First-principles data

| Crystal | Case | Method | Remark | Enthalpy at 298 K relative to the separated reactants [kJ/mol] |
|---|---|---|---|---|
| reactant complex of the gas-phase ligand exchange WH2Cp2 + Al(N(CH3)2)3 → WH(N(CH3)2)Cp2 + AlH(N(CH3)2)2 | calculated as a singlet | PBE0-D3(BJ)//ωB97X-D3(BJ) | not checked against measurements | -61.6 |